Calculated properties

According to DD-r2SCAN, Cd on Ga's site next to Zn on Ga's site in zinc-blende GaP (space group F-43m) (in its lowest form at each charge) (remark: the pair may not be bound; not checked against measurements) has a (1-/2-) defect level above the top of the valence band of 0.56 eV, a shift per unit pressure of the (-1/-2) defect level measured from the valence band edge, ET − EV of 4 meV/GPa and a linear pressure coefficient of E_CBM − ε(-1/-2) of -22 meV/GPa.
At the HSE06 + a hydrogenic model with r2SCAN's band mass level, a Mg substitutional on In in InAl3As4 (space group P-43m) (ordered alloy) (remark: not checked against measurements) shows a (0/1-) defect level above the top of the valence band of 0.09 eV and a (0/1-) defect level below the bottom of the conduction band of 2.07 eV.
At the DD-RSH-CAM level, a Pd substitutional on Sb in α-Sb2Te3 (remark: an unsure finite-size correction; spin-orbit coupling matters here, and is left out; less sure for a partly filled d or f shell; a charge may not be stable; a lower state may be missing; this method missed its lab check) shows a (1-/2-) defect level above the top of the valence band of 0.14 eV, a (1-/2-) defect level below the bottom of the conduction band of 0.14 eV, a (2-/3-) defect level above the top of the valence band of 0.19 eV and a (2-/3-) defect level below the bottom of the conduction band of 0.09 eV.
According to G0W0@r2SCAN + r2SCAN+rVV10 relaxation energies, a Bi substitutional on Ga in GaAlSb2 (space group P-4m2) (ordered alloy) (remark: spin-orbit coupling matters here, and is left out; not converged with the cell's size; not checked against measurements) has a (1+/0) defect level above the top of the valence band of 0.53 eV.
At the HSE06 level, C on Si's site in ZrSiO4 (space group I41/amd) (remark: the carriers may be the host's own; a charge may not be stable; the host's gap may be too narrow) shows a (2+/1+) defect level above the top of the valence band of 0.74 eV and a (2+/1+) defect level below the bottom of the conduction band of 5.72 eV.
According to r²SCAN, a vacant O site in tetragonal rutile SnO2 (spin state with total moment 0 μB for defect charge +2 and 1 μB for defect charge +1) (remark: this method missed its lab check) has a (2+/1+) defect level above the top of the valence band of 1.41 eV and a (2+/1+) defect level below the bottom of the conduction band of 0.36 eV.
According to DD-RSH-CAM, a Pt substitutional on Zn in MgZnO2 (space group Pmc21) (ordered alloy) (remark: spin-orbit coupling matters here, and is left out; less sure for a partly filled d or f shell; the host's gap may be too wide) has a (3+/2+) defect level above the top of the valence band of 0.43 eV, a (3+/2+) defect level below the bottom of the conduction band of 5.30 eV, a (2+/1+) defect level above the top of the valence band of 2.07 eV, a (2+/1+) defect level below the bottom of the conduction band of 3.67 eV, a (1+/0) defect level above the top of the valence band of 3.52 eV and a (1+/0) defect level below the bottom of the conduction band of 2.21 eV.
At the r²SCAN level, a vanadium substitutional on Ti in anatase TiO2 (spin state with total moment 1 μB for defect charge 0 and 2 μB for defect charge -1) (remark: this method missed its lab check) shows a (0/1-) defect level above the top of the valence band of 2.43 eV and a (0/1-) defect level below the bottom of the conduction band of 0.09 eV.
At the HISS level, N on O's site next to interstitial Li in α-quartz SiO2 (space group P3221) (net spin 1 μB at charge +1 and 0 μB at charge 0) (remark: this method missed its lab check) shows a (1+/0) defect level above the top of the valence band of 3.07 eV and a (1+/0) defect level below the bottom of the conduction band of 5.90 eV.
According to HSE06 on r2SCAN geometries, an additional tin atom in the amorphous Ta2O5 matrix (mean over the most stable site of each cell) (remark: not checked against measurements; a learned potential made the glass) has a (4+/2+) defect level above the top of the valence band of 2.28 eV.
According to HSE06, a Pt substitutional on Ga in Ga7AlAs8 (space group F-43m) (ordered compound, not a random alloy, Wyckoff site 4a, 4 × As at d_avg = 2.46 Å) (remark: spin-orbit coupling matters here, and is left out; less sure for a partly filled d or f shell) has a (1+/0) defect level above the top of the valence band of 0.32 eV, a (1+/0) defect level below the bottom of the conduction band of 1.16 eV, a (0/1-) defect level above the top of the valence band of 0.78 eV and a (0/1-) defect level below the bottom of the conduction band of 0.71 eV.
At the HSE06 level, Al on Si's site next to B on C's site in 4H-SiC (space group P63mc) (in its lowest form at each charge) (remark: its two charges lie on unlike sites or axes; not checked against measurements) shows a (4+/0) defect level above the top of the valence band of 0.13 eV, a shift per unit pressure of the (+4/0) defect level measured from the valence band edge, ET − EV of 12 meV/GPa and a linear pressure coefficient of E_CBM − ε(+4/0) of -10 meV/GPa.